Ti5Si3-on-Ti5Si3(0001) thermal ALD (Si/Ti-terminated starting surface, TiI4 pulse then SiH3Cl pulse), doses: 10 Pa for 2 s then 100 Pa for 10 s, with 5 s purges | a mean-field microkinetic model on RPBE//rev-vdW-DF2 (worse than guessing on published processes) (remark: this model missed its lab check; some by-products' volatility is assumed; no growth of Ti5Si3; that may be false, as this functional puts deposition too far uphill) | net number of Si atoms deposited per unit area per cycle at 100 °C: 0.00 atoms/nm² | net number of Ti atoms deposited per unit area per cycle at 100 °C: 0.00 atoms/nm² | net number of Si atoms deposited per unit area per cycle at 300 °C: 0.00 atoms/nm² | net number of Ti atoms deposited per unit area per cycle at 300 °C: 0.00 atoms/nm²
Si3H8* → SiH3SiH2SiH2* + H* on CoSi(100) (Co/Si-terminated) with 3.2 nm⁻² of preadsorbed N,N'-dimethylacetamidinate, 1.56 nm² cell, Me-amd: N,N'-dimethylacetamidinate | r2SCAN+rVV10//rev-vdW-DF2 (remark: not checked against measurements; it may split as it lands; the layer rearranges into a lower form than its reference; the layer has a lower arrangement that the search missed; the slab's lower magnetic state isn't used) | surface reaction energy ΔE, each adsorbate in its own cell: -0.40 eV